Computed values

* Ti-Al compound TiAl (No. 123), S at a vacancy trap on the Al sublattice: RPBE on rescaled r2SCAN geometries (remark: not checked against measurements; run without spin, though r2SCAN would give the crystal moments) log10 of the vacancies per host atom needed to trap half of the S (100 °C) -40.0, log10 of the vacancies per host atom needed to trap half of the S (400 °C) -23.0, log10 of the vacancies per host atom needed to trap half of the S (800 °C) -15.1
* Ru-Al compound RuAl (No. 221), S at a vacancy trap on the Ru sublattice: r2SCAN+rVV10 on rescaled r2SCAN geometries (remark: not checked against measurements) log10 of the vacancies per host atom needed to trap half of the S (100 °C) -48.8, log10 of the vacancies per host atom needed to trap half of the S (400 °C) -27.7, log10 of the vacancies per host atom needed to trap half of the S (800 °C) -17.9